Computed values

DD-PBE0 on HSE06 geometries predicts that antisite Zn on the Ga sublattice next to a Si-on-Ga substitution in indium gallium zinc oxide in P2/m, no. 10 (Ga and Zn ordered in rows, charge +1, spin 1/2, about C1 symmetry, nucleus: Zn with 4 O at 1.94 to 1.99 Å, 2.5 Å from the atom with the most spin) (remark: the isotropic part lacks core polarization) has an isotropic part of the zinc-67 hyperfine coupling of -20.0 MHz and a ⁶⁷Zn anisotropic hyperfine constant b (A∥ = a + 2b) of 2.38 MHz.

DD-PBE0 on HSE06 geometries gives interstitial O in zinc monoxide (charge +1, spin 1/2, about C1 symmetry, nucleus: Zn with 4 O at 1.97 to 1.98 Å, 2.92 Å from the atom with the most spin) (remark: the isotropic part lacks core polarization) an isotropic part of the zinc-67 hyperfine coupling of -1.22 MHz and a ⁶⁷Zn anisotropic hyperfine constant b (A∥ = a + 2b) of 0.23 MHz.

r²SCAN on HSE06 geometries gives substitutional Zn next to substitutional Ga in elemental silicon (charge 0, spin 1/2, about Cs symmetry, nucleus: Zn with 3 Si at 2.32 to 2.40 Å, part of the defect, 2.39 Å from the atom with the most spin) (remark: probably depends on the cell's size; the isotropic part lacks core polarization) an isotropic part of the zinc-67 hyperfine coupling of -11.7 MHz and a ⁶⁷Zn anisotropic hyperfine constant b (A∥ = a + 2b) of 7.19 MHz.

PBEsol on HSE06 geometries gives a Zn-on-Ga substitution in β-gallium sesquioxide in C2/m, no. 12 (charge 0, spin 1/2, on the Ga site with 4 O at a mean 1.84 Å, about Cs symmetry, nucleus: Zn with 4 O at 1.89 to 2.02 Å, part of the defect, 2.02 Å from the atom with the most spin) (remark: the isotropic part lacks core polarization) an isotropic part of the zinc-67 hyperfine coupling of -17.5 MHz and a ⁶⁷Zn anisotropic hyperfine constant b (A∥ = a + 2b) of 4.60 MHz.